Simulation summary

According to r2SCAN+U, SrMn(SO4)2 (space group R-3) has a total magnetic moment per atom of 0.4 μB/atom.
According to r²SCAN, Hf5Co6Al (space group Immm) has a V/N of 15 Å³ per atom.
At the r²SCAN level, Li2YReN4 (space group C2) shows an E_hull of 80 meV per atom, a cohesive energy of 5.16 eV per atom, a mass per unit volume of 5.07 g/cm^3 and an E_form (SOC) of -0.900 eV per atom.
According to r²SCAN, V2Ru3 (space group I4/mmm, #139) has a ⟨V_Bader⟩(V) of 8.8 Å³ and a ⟨V_Bader⟩(Ru) of 16.7 Å³.
According to r2SCAN+rVV10, C13H13NOSe (space group P-1, #2) has a ⟨V_Bader⟩(C) of 10.1 Å³, a ⟨V_Bader⟩(H) of 6.1 Å³, a ⟨V_Bader⟩(O) of 16.7 Å³, a ⟨V_Bader⟩(N) of 11.1 Å³ and a ⟨V_Bader⟩(Se) of 36.3 Å³.
According to r2SCAN+rVV10, Ba6Pt2HI3 (space group C2/m, #12) has a Vzz at the H nucleus of -0.03 ×10²¹ V/m².
According to r2SCAN+rVV10, BaPtSb2 (space group Cmcm, #63) has a rigidity modulus of 30.5 GPa, a modulus of elasticity in tension of 80.0 GPa, a Poisson's ratio of 0.31, a mass per unit volume of 8.59 g/cm^3, a bulk modulus of elasticity of 69.8 GPa and an A^U of 0.09.
At the HSE06 level, Tl2CeUO6 (space group Fm-3m, #225) shows a calculated minimum direct band gap of 2.73 eV, a calculated Eg (with SOC) of 2.46 eV and a calculated minimum vertical band gap in the presence of SOC of 2.46 eV.